Calculated properties

amorphous InGaZnO4 (cooled at 270 K/ps), Ga atom (with a share of the trapped electrons; neighbours O at 1.86, 1.86 and 1.88 Å; nearest metal Zn at 2.45 Å; 1.96 Å from the defect) at an O vacancy (charge 0; the missing O was bonded to 1 In, 1 Ga and 1 Zn; nearest metals Zn at 1.3 Å, Ga at 2.0 Å, In at 2.4 Å, Ga at 3.2 Å and Ga at 3.5 Å) by r2SCAN (remark: not checked against measurements; a learned potential made the glass; with the core hole its sign may differ) => Ga 1s XPS binding energy shift (initial-state approximation) referenced to the mean of all Ga sites in the defect-free film 0.13 eV, initial-state Ga 1s core-level shift (CLS) from the same atom's binding energy in the pristine structure 0.33 eV
amorphous indium-gallium oxide (1:5 In:Ga), Ga atom (bonded to 4 O and 1 H; to 5 O without the defect; 1.89 Å from the defect) at an O vacancy holding one H (charge -1; as H on metal; the missing O was bonded to 3 Ga; nearest metals Ga at 1.6 Å, In at 1.8 Å, Ga at 2.1 Å, Ga at 3.1 Å and Ga at 3.4 Å) by r2SCAN (remark: not checked against measurements; a learned potential made the glass; metals trap two of the electrons, and in HSE06 such forms are almost never as stable as charge +1; without the cell's charged background, about 0.2 eV higher per unit of positive charge; with the core hole its sign may differ) => Ga 1s XPS binding energy shift (initial-state approximation) referenced to the mean of all Ga sites in the defect-free film 0.47 eV, initial-state Ga 1s core-level shift (CLS) from the same atom's binding energy in the pristine structure 0.37 eV
amorphous form of Ga2O3, Ga atom (bonded to 4 O; 3.86 Å from the defect) at an O vacancy holding one H (charge +1; as H on metal; the missing O was bonded to 3 Ga; nearest metals Ga at 1.8 Å, Ga at 2.0 Å, Ga at 2.3 Å, Ga at 3.1 Å and Ga at 3.2 Å) by r2SCAN (remark: not checked against measurements; a learned potential made the glass; without the cell's charged background, about 0.2 eV higher per unit of positive charge; with the core hole its sign may differ) => Ga 1s XPS binding energy shift (initial-state approximation) referenced to the mean of all Ga sites in the defect-free film 0.10 eV, initial-state Ga 1s core-level shift (CLS) from the same atom's binding energy in the pristine structure -0.20 eV